Calculated properties

- AgTl2AsTe2 (space group I-4m2): r2SCAN (remark: without LO-TO splitting) top optical phonon 173 cm-1